Simulation summary

[hybrid DFT (HSE06)] V_O near the SiO2/4H-SiC(11-20) interface, 0.6 Å deep in a-SiO2, measured from interface 1 (remark: one site in one model; this method missed its lab check): E(+2/+1) − EV in terms of the 4H-SiC valence band edge = 0.00 eV, E(+1/0) − EV in terms of the 4H-SiC valence band edge = 0.13 eV